Simulation summary

## monoclinic La6Ir2C (space group P21/c)
r²SCAN results
D(E_F): 0.95 per eV per atom

## monoclinic Cu6Zn3Ga2 (space group C2/m)
r²SCAN results
D(E_F): 0.20 per eV per atom

## orthorhombic Mg5Ga2Sn2 (space group Cmce)
r²SCAN results
D(E_F): 0.37 per eV per atom

## Ba6RhAg2Au (space group P21/c)
r²SCAN results
D(E_F): 0.65 per eV per atom

## tetragonal HfZrTiZn (space group P4mm)
r²SCAN results
D(E_F): 0.95 per eV per atom

## monoclinic Pt3ZnB (space group C2/m)
r²SCAN results
D(E_F): 0.29 per eV per atom

## monoclinic Ti3Ni2Rh2 (space group C2/m)
r²SCAN results
D(E_F): 0.74 per eV per atom

## monoclinic Mg2MnPd3 (space group C2/m)
r²SCAN results
D(E_F): 0.31 per eV per atom

## tetragonal CaPd2AsP (space group I4/mmm)
r²SCAN results
D(E_F): 0.39 per eV per atom

## hexagonal Zr5Au3S (space group P63/mcm)
r²SCAN results
D(E_F): 0.85 per eV per atom

## Rb2MnMoN4 (space group C2)
r²SCAN results
D(E_F): 0.12 per eV per atom

## monoclinic LaC (space group C2/m)
r2SCAN+rVV10 results
D(E_F): 0.52 per eV per atom

## FePd4Cu4 (space group I4/mmm)
r²SCAN results
D(E_F): 0.36 per eV per atom

## orthorhombic Zr6C4As (space group Cmcm)
r²SCAN results
D(E_F): 0.18 per eV per atom

## Mg2CuZn3 (space group P63/mmc)
r²SCAN results
D(E_F): 0.28 per eV per atom

## V4WRu5 (space group P4/mmm)
r²SCAN results
D(E_F): 0.99 per eV per atom